DFT results

barium zirconate (Imma), using the SrZrO₃ cell parameters
functional: HSE06
remark: doubtful: two programs disagree under PBEsol
average of the 5 shortest interatomic distances from the Ba site: 2.782 angstrom